DFT results

amorphous InGaZnO$_4$ (a-InGaZnO$_4$), Ga atom (bonded to 4 O; 2.74 Å from the defect) at interstitial H (charge +1; as a hydroxyl; nearest metals Ga at 2.5 Å, Zn at 2.5 Å, Zn at 2.7 Å, Ga at 2.7 Å and Ga at 2.8 Å) | HSE06 on r²SCAN geometries (remark: such values missed their lab check; a learned potential made the glass; includes a lasting rearrangement of the glass) | C_Q(⁷¹Ga) -17.3 MHz
T-phase (P42/nmc) HfO$_2$ (110) film with 6 layers of metal ions and vacuum on both sides, 2 O replaced with 2 NH per face per 26 Å² surface unit cell, indices based on a 3.6 × 3.6 × 5.2 Å unit cell | HSE06 on r²SCAN+rVV10 geometries (remark: not checked against measurements; it may have no barrier to the lower form; the bare film was held to its symmetry; only metastable) | reaction energy ΔE per replacement of O with NH on the pristine film, consuming NH$_3$ and releasing H$_2$O (negative if favourable) 0.941 eV
Si(100)-(2×1):H,OH (one of each per dimer, OH at the same end of every dimer in a row), band of the symmetric Si-C stretch of CH3 bonded to Si (mixed with the symmetric Si-O stretch of O bonded to two Si; rock of CH3 bonded to Si; one mode per cell) at the reacting site after the step O-H* + SiMe3(NMe2) → O-SiMe3* + HNMe2, lateral cell size 1.2 nm² | GGA-PBEsol (remark: not checked against measurements; the product may have lower forms; rough, from few k-points) | IR intensity per cell summed over both in-plane directions 2.8 km/mol
fcc barium metal, r2SCAN-relaxed structure | LAK + Boltzmann transport with a constant mean free path (remark: the same calculation in r2SCAN missed its lab check; the lattice has imaginary phonons at 295 K in one or more functionals) | ordinary low-field Hall coefficient R$_H$ at 295 K (negative for electrons) 79.6 ×10⁻¹⁰ m³/C
elementary step COOH* + * → CO$_2$* + H* on TaSi$_2$(10-12) with Si termination | harmonic transition-state theory on r²SCAN+rVV10//rev-vdW-DF2 (remark: the same calculation in rev-vdW-DF2 missed its lab check on barriers; the surface itself rearranges) | log10 of the site-normalized backward rate constant in s⁻¹ at unit coverages, 300 °C 5.1
amorphous TiO$_2$ surface bearing 4.1 OH groups per nm², reaction [C2H3O2]* + HfCl4 → Cl* + [C2H3O2]HfCl3* at a full inhibitor layer of acetic acid (bound by AcOH + OH* → C2H3O2* + H2O; 4.1 per nm²), less one molecule per cell,, 10 Pa gas pressure, 1.46 nm² cell | transition-state theory on rev-vdW-DF2//r²SCAN+rVV10 (remark: not checked against measurements; one patch of a glass that a learned potential made; with estimated vibrations) | log10(k/s⁻¹) from the adsorbed state at 250 °C 4.6
Ta in place of one Ru atom 0.8 Å below the stepped Ru(10-15) surface | rev-vdW-DF2 | Δz of Ta from the topmost clean-surface atoms (positive outward) -0.63 Å | deviation of the tantalum atom from the regular lattice position 0.13 Å | nearest-neighbor Ta–Ru distance 2.64 Å | partial charge on Ta from Bader analysis 1.12 e | largest shift in a host atom's position 0.05 Å
a-Si$_3$N$_4$ with 4.3 NH$_2$/nm² and 4.3 NH/nm², C atom (in C6MoO6; bonded to O and Mo; 2.2 Å above the adsorbate-free surface's top heavy atom; one of 4 alike) of reacted Mo(CO)6 (turned into C6H2MoNO6 (with NH2 from the slab, on Si)), 0.86 nm⁻² coverage | r²SCAN ΔSCF on r²SCAN+rVV10 geometries (remark: not checked against measurements; one small patch, and a learned potential made the glass; the surface is metastable, as it has a lower form; other products may be lower) | core-level C 1s binding-energy shift (relative to C bonded to O and Mo in gaseous hexacarbonylmolybdenum) -2.64 eV | initial-state part of the C 1s shift (relative to C bonded to O and Mo in gaseous hexacarbonylmolybdenum) -1.61 eV | final-state (screening) part of the C 1s shift (relative to C bonded to O and Mo in gaseous hexacarbonylmolybdenum) -1.03 eV
2H-MoS2 in P63/mmc, Sn on S's site, with the pure elements as reservoirs | rev-vdW-DF2 with HSE06 band edges (remark: not converged with the cell's size; not checked against measurements) | formation energy (E$_F$ = E$_g$/2) 2.86 eV | q minimizing the formation energy E$_f$(q) at E$_F$ = E$_g$/2 above the VBM -1 e
monoclinic (P21/c) ZrO2 with Ba on 3.12% of the cation sites and Nb on 6.25% of the cation sites, stress-free, one quasi-random Zr29Nb2BaO64 cell | GGA-PBEsol (remark: not checked against measurements) | smallest pseudocubic lattice constant 5.139 Å | intermediate axis length of the pseudocubic unit cell 5.226 Å | longest pseudocubic lattice constant 5.290 Å
wurtzite AlN with Mg on 25% of the cation sites and Zr on 25% of the cation sites, stress-free, one quasi-random Al24Mg12Zr12N48 cell | r²SCAN+rVV10 (remark: this method missed its lab check) | kt2 (electromechanical coupling) 30.7 %
GeSi$_3$ in P-4m2, Rh incorporated on the Si sublattice (Rh$_{Si}$), ordered alloy, Wyckoff position 1c coordinated by 4 Si atoms at 2.36 Å on average | DD-RSH-CAM (remark: this method missed its lab check) | max. stable charge state q 1 e | lowest stable charge state q -1 e
the aqueous oxidation of the Ge-Si bond of GeH2(SiH3)-SiH3 (a cluster model of SiGe) by H2O2 with H3O⁺, 3 further explicit waters, etchant at 1 mol/L, its parts already together, one-step oxidation | ωB97M-V/SMD//B3LYP-D4 (remark: this method missed its lab check; probably too high, as this functional overestimates saddles with a long O-O bond; ωB97M-V's barriers for Ge and SiGe are far above those from measured etch rates) | gas-phase electronic contribution to the activation free energy at 25 °C 57.5 kJ mol⁻¹ | implicit-solvent correction to the activation free energy at 25 °C 42.5 kJ mol⁻¹ | vibrational zero-point term in the activation Gibbs energy at T = 25 °C -4.4 kJ mol⁻¹ | thermal enthalpy term in the activation free energy at 25 °C 2.3 kJ mol⁻¹ | entropy correction (-TΔS) to the Gibbs activation energy at 25 °C 45.8 kJ mol⁻¹
gas-phase reaction CH$_2$FI⁻ (weakly bound complex) → CH$_2$I⁻ + F | ωB97M-V//ωB97X-D3(BJ) (remark: not checked against measurements) | E$_{diss}$ at 0 K 4.50 eV
single-atom O adsorbate on the Ir(211) facet | optB88-vdW//rev-vdW-DF2 (remark: the same calculation in rev-vdW-DF2 missed its lab check) | ΔE$_f$ [H$_2$O(g)/H$_2$(g) reference] -0.26 eV
3C-silicon carbide, B–B defect pair (B$_{Si}$–B$_{C}$), ground-state structure at each charge state q | r²SCAN (remark: not checked against measurements) | P$_{min}$ (q = 0), lowest principal value of the elastic dipole tensor P$_{ij}$ (P > 0 for expansion) -0.3 eV | P$_2$ (q = 0), elastic dipole tensor eigenvalue with P$_1$ ≤ P$_2$ ≤ P$_3$ (positive for expansion) 0.3 eV | P$_1$ in the 0 charge state (elastic dipole principal values ordered P$_1$ ≥ P$_2$ ≥ P$_3$, positive for dilatation of the crystal) 0.3 eV
CoSi$_2$(111) (bare, Si-Co-Si termination), surface Co atom (bonded to 7 Si, and to Mg of the adsorbate; 0.6 Å below the adsorbate-free surface's top heavy atom) beside intact adsorbed MgCp2, 0.91 nm⁻² coverage | PBEsol ΔSCF on r²SCAN+rVV10 geometries (remark: its lab check passed, but had no case like this; partly dissociated, with a bond stretched by over 18%; its calibration, in a metal, may not carry over) | Co 2p3/2 core-electron binding energy (CEBE) from E$_F$ on a scale anchored to one measured line 778.57 eV
N$_2$ adsorbed on Ni-terminated δ-Ni$_2$Si(100) (axes b < a < c) | rev-vdW-DF2 (remark: this method missed its lab check) | adsorption energy E$_{ads}$ (negative = bound) -0.91 eV | ΔE$_f$ [NH$_3$(g)/H$_2$(g) reference] 0.78 eV
wurtzite zinc(II) oxide in P6$_3$mc, vacancy–Cu defect pair (V$_{Zn}$–Cu$_{Zn}$), charge -1, spin 1, about Cs symmetry, nucleus: Cu with 4 O at 1.82 to 1.93 Å, part of the defect and with the most spin | DD-PBE0 on HSE06 geometries (remark: transition-metal guests' couplings missed their lab check; the orbital term is left out, and may be large) | ⁶³Cu anisotropic HFCC T with A∥ = A$_{iso}$ + 2T -31.3 MHz
an O vacancy with 2 N in place of 2 O beside it near the interface of amorphous Al2O3 on amorphous InGaZnO4, 6.4 Å into the amorphous InGaZnO4 from interface 1 | HSE06 (remark: one site in one model; this method missed its lab check) | isotropic 14N hyperfine parameter at the most spin-polarized atom in charge state +4 20.2 MHz
hydrogen interstitial (H_i) in a-In-Ga-Zn-O with In:Ga:Zn = 1:1:2, 162-atom model no. 5, E$_F$ = E$_{CBM}$, chemical potential from ½H$_2$ | HSE06 (relaxed in HSE06) (remark: a learned potential made the glass; not checked against measurements; includes a lasting rearrangement of the glass) | formation energy of a hydroxyl with two nearby trapped electrons at the most stable site in charge state -1 0.46 eV
interstitial O in amorphous In-Ga oxide (In:Ga = 1:2), at a site where it rests at charge 0 as a peroxide ion, with O bonded to Ga at 1.90 Å, Ga at 1.97 Å, and O bonded to In at 2.15 Å, In at 2.26 Å, Fermi level at the conduction band minimum, against ½O2 | DD-PBE0 (remark: a learned potential made the glass; not checked against measurements, and a related check on crystals missed; one site in one model) | E^f (q = 0) 1.12 eV | E^f (q = -2) -2.24 eV
gaseous SiH(NEt2)2⁻, singlet, anion of: bis(diethylamido)hydridosilicon | ωB97X-D3(BJ) | E$_{ZPE}$ 7.780 eV
Ta at the Σ11 (113)[1-10] symmetric tilt grain boundary in fcc Rh, one solute atom per 0.84 nm² | GGA-PBEsol (remark: the same calculation in r2SCAN missed its lab check) | minimum segregation energy over all sites, relative to a substitutional site in bulk Rh (negative if bound) -0.04 eV